DFT results

| Crystal | Symmetry | Functional | Remark | Result |
|---|---|---|---|---|
| GaNbMn₂ | Fm3̄m, cubic | r2SCAN meta-GGA | metallic, and in good metals electrons carry most of the heat | bulk over shear modulus 2.00; longitudinal sound speed 5.01 km/s; transverse sound speed 2.74 km/s; mean sound speed 3.06 km/s; Debye temperature 369 K; minimum lattice thermal conductivity 0.96 W/(m K) |
| C₁₈H₁₃N₃ | P1̄, triclinic | r²SCAN+rVV10 | - | volume 10 Å³ per atom |
| C6H9N7O3 | P-1 | r²SCAN+rVV10 | - | electron density of states mass 9.7 m_e; effective density of conduction states at 300 K 7.6e+20 per cm³; distance to the next conduction band 0.08 eV; hole mass 4.0 m_e; hole density of states mass 4.5 m_e; effective density of valence states at 300 K 2.4e+20 per cm³ |
| CrCuSe₄ | P2₁/c, monoclinic | r2SCAN meta-GGA | - | formation energy -0.4 eV per atom |